First-principles data

Sn₃Se₄ (C2/m) / MACE-MPA-0 (machine-learned potential) / Hill-averaged shear modulus GH 11.74 GPa / Young's modulus (Voigt–Reuss–Hill average) 31.28 GPa / Hill-averaged Poisson ratio 0.332 / longitudinal wave speed cL in a polycrystal 2.928 km s⁻¹ / transverse acoustic velocity vT in polycrystalline form 1.468 km s⁻¹ / Debye temperature (elastic) 159.1 K
Pd2Au5Zn (Pbam), neutral Pd vacancy, 32-atom cell / PBEsol / density of states within about 0.4 eV of the Fermi energy 0.304 states/eV per atom
InGa5As3Sb3 (Pm), neutral Sb vacancy (next to 4 Ga), 24-atom cell / r2SCAN+SOC / computed electronic gap between occupied and empty levels 0.000 eV
In4GaP3As2 (Imm2), (100) surface, 6.2 Å film / PBEsol / electron affinity 4.7 eV